LDA run on Ti5VN6 in C2/m finished: density of states within about 0.4 eV of the Fermi level = 0.484 states/eV per atom
PBE run on mercury in P6/mmm, Mg_Hg defect (11-fold site), 1-in-27 replacement finished: density of states within about 0.4 eV of the Fermi level = 0.273 states/eV per atom
PW91 run on SrAlSi in P-6m2, Bi_Si defect, 1-in-8 replacement finished: density of states within about 0.4 eV of the Fermi level = 0.434 states/eV per atom
PBEsol run on Fe2Co3Ni3 in P-4m2, Al_Co defect (next to 4 Co, 4 Fe and 4 Ni), x_Al = 8.33% finished: density of states within about 0.4 eV of the Fermi level = 0.892 states/eV per atom, spin polarisation near the Fermi level = -43.51 %, net spin moment of the cell = 44.22 μB, largest spin moment on one atom = 2.668 μB
r2SCAN run on Zr4Nb2SiCN4 in Cm finished: density of states within about 0.4 eV of the Fermi level = 0.422 states/eV per atom
r2SCAN run on CuAl2-type AgIn2, Cd_In defect, x_Cd = 6.25% finished: density of states within about 0.4 eV of the Fermi level = 0.353 states/eV per atom
PBE run on ZrTa2C3 in P-3m1 finished: density of states within about 0.4 eV of the Fermi level = 0.300 states/eV per atom
RPBE run on ZrTaC2 in P4/mmm (remark: doubtful) finished: density of states within about 0.4 eV of the Fermi level = 0.282 states/eV per atom
rev-vdW-DF2 run on TiPtSSe3 in P3m1 finished: density of states within about 0.4 eV of the Fermi level = 0.335 states/eV per atom
LDA run on LaGa2 in P6/mmm, neutral N interstitial, 24-atom cell finished: density of states within about 0.4 eV of the Fermi level = 0.438 states/eV per atom
LDA run on HgLi3 in Fm-3m finished: density of states within about 0.4 eV of the Fermi level = 0.432 states/eV per atom
WC run on HfZr2N3 in P-3m1, Ta_Zr defect, 1-in-8 replacement finished: density of states within about 0.4 eV of the Fermi level = 0.333 states/eV per atom
r²SCAN+rVV10 run on NbWS2Se2 in P3m1, P_S defect (next to 3 Nb), 1-in-8 replacement finished: density of states within about 0.4 eV of the Fermi level = 0.356 states/eV per atom
r2SCAN run on TiNb2MoSi8 in C222, neutral V_Si defect (next to 1 Mo, 2 Nb, 9 Si and 2 Ti), 24 atoms per supercell finished: density of states within about 0.4 eV of the Fermi level = 0.358 states/eV per atom
LDA run on ordered Hf0.5Ti0.5N in C2/m finished: density of states within about 0.4 eV of the Fermi level = 0.387 states/eV per atom
RPBE run on InAl3N3As in P3m1, under +3% of biaxial strain in the (0001) plane (on the ordered crystal's own axes) finished: density of states within about 0.4 eV of the Fermi level = 0.089 states/eV per atom
optB88-vdW run on WGe2 in I4/mmm, Al substituting for Ge, 1 in 18 finished: density of states within about 0.4 eV of the Fermi level = 0.289 states/eV per atom
rev-vdW-DF2 run on TiMoTe4 in C2/m finished: density of states within about 0.4 eV of the Fermi level = 0.735 states/eV per atom
PBE run on SnSi4C3Ge2 in Cm finished: density of states within about 0.4 eV of the Fermi level = 0.168 states/eV per atom
optB88-vdW run on VW2NbS8 in Pmm2, As_S defect (next to 2 Nb and 1 W), x_As = 12.5% (remark: doubtful: the average over energy may be far from the value at the Fermi level itself, and can even change the other way) finished: density of states within about 0.4 eV of the Fermi level = 0.497 states/eV per atom
r2SCAN run on SnGe in C2/m, Si substituting for Ge, under +4.5% of biaxial strain in the (010) plane, 10% Si finished: density of states within about 0.4 eV of the Fermi level = 0.385 states/eV per atom
LAK run on GeSi3C3Sn in P3m1, neutral V_Si defect (next to 4 C), 32 atoms per supercell finished: density of states within about 0.4 eV of the Fermi level = 0.155 states/eV per atom
r2SCAN run on NaIn2 in P6/mmm, neutral B_i defect, 36 atoms per supercell finished: density of states within about 0.4 eV of the Fermi level = 0.370 states/eV per atom
r2SCAN run on niobium indium carbide MAX phase in P63/mmc finished: density of states within about 0.4 eV of the Fermi level = 0.426 states/eV per atom
RPBE run on LiCuZr4S8 in I-4m2, neutral Cu-on-S antisite (next to 1 Li and 3 Zr), 28-atom cell finished: density of states within about 0.4 eV of the Fermi level = 0.427 states/eV per atom
r2SCAN run on beta1-Cu3Al in Fm-3m finished: density of states within about 0.4 eV of the Fermi level = 0.285 states/eV per atom
WC run on ZrNb2Ga9 in C2/m finished: density of states within about 0.4 eV of the Fermi level = 0.228 states/eV per atom
PBEsol run on Ti4Co7Ge6 in Im-3m finished: density of states within about 0.4 eV of the Fermi level = 0.664 states/eV per atom
PBE run on La2MnFeSn2 in P-4m2 finished: density of states within about 0.4 eV of the Fermi level = 1.154 states/eV per atom, spin polarisation near the Fermi level = -43.32 %, largest spin moment on one atom = 3.524 μB
PBEsol run on titanium nitride in I4/mmm, neutral V_Ti defect, 54-atom supercell at +0.75% (001) epitaxial strain finished: density of states within about 0.4 eV of the Fermi level = 0.368 states/eV per atom
rVV10 run on TaMoSe4 in Cm, neutral Mo vacancy, 36-atom cell finished: density of states within about 0.4 eV of the Fermi level = 0.470 states/eV per atom
LDA run on W3ReS8 in Pmm2 finished: density of states within about 0.4 eV of the Fermi level = 0.223 states/eV per atom